Calculated properties

Formula; Symmetry; System; Method; Remark; Result
La-doped wurtzite GaN with La on 8.33% of cation sites; -; (0001) film at -1% biaxial strain, one quasi-random Ga44La4N48 cell; r²SCAN; not checked against measurements; "ε⊥^S (static, E ⊥ c) 10.93; static dielectric constant along c at fixed strain 12.42"
fluorite-type NbH2; Fm-3m, No. 225; r2SCAN structure; HSE; -; product of bulk resistivity and electron mean free path, ρ₀λ, for constant mean free path 8.06 ×10⁻¹⁶ Ω m²
c-Si; -; substitutional Ge dopant (Ge_Si), charge 0; r²SCAN; "such values missed their lab check; one k-point can split like atoms by about 0.3 eV; the frozen core may make Si's shifts 10 to 20% too large"; "initial-state Si 2p BE shift vs. the perfect crystal (avg. of 4 atoms, 2.4 Å from defect center) 0.05 eV; initial-state Si 2p BE shift vs. the perfect crystal (avg. of 11 atoms, 3.9 Å from defect center) -0.01 eV"
4H-SiC; P63mc; In on Si's site, 4H polytype, charge 0, spin 1/2, on the hexagonal site of Si, about C1 symmetry, nucleus: Si with 4 C at 1.86 to 1.89 Å, 5.01 Å from the atom with the most spin; r2SCAN on HSE06 geometries; -; net unpaired spin inside the atomic Voronoi polyhedron 0.009 electrons
pair of neutral Al and K atoms in vacuum; -; lowest electronic state found, relative to the separate atoms; scalar-relativistic PBE0; not checked against measurements; "pair potential V(r) at r = 1.5 Å 12.33 eV; pair potential V(r) at r = 1.6 Å 8.866 eV; pair potential V(r) at r = 1.8 Å 4.752 eV; pair potential V(r) at r = 2 Å 2.533 eV; pair potential V(r) at r = 2.2 Å 1.232 eV; pair potential V(r) at r = 2.4 Å 0.465 eV"
B2H6 adsorbed on Mo(110)-(2×1)-O with 0.5 ML O in threefold hollows; -; coverage 0.89 per nm², intact; RPBE; "not checked against measurements; at best metastable, as a reacted form is lower in r2SCAN+rVV10"; adsorbate binding energy Eb (more negative = stronger binding) -0.03 eV
pair of neutral C and Rh atoms in vacuum; -; lowest electronic state found, classical scattering by the repulsive part of the potential, Rh striking C at rest, by laboratory energy; scalar-relativistic r2SCAN; not checked against measurements; "nuclear stopping cross-section εn at an incident energy of 957 eV 408 eV Å²; nuclear stopping cross-section εn at an incident energy of 2870 eV 768 eV Å²; nuclear stopping cross-section εn at an incident energy of 9568 eV 1250 eV Å²; nuclear stopping cross-section εn at an incident energy of 28703 eV 1640 eV Å²"
alpha-quartz GeO2; P3121; B on Ge's site, charge +1, spin 1, about C1 symmetry, nucleus: Ge with 4 O at 1.73 to 1.81 Å, 3.35 Å from the atom with the most spin; PBEsol on HSE06 geometries; a lower, rearranged state exists; "e²qQ/h of ⁷³Ge -31.6 MHz; net unpaired spin inside the atomic Voronoi polyhedron -0.003 electrons"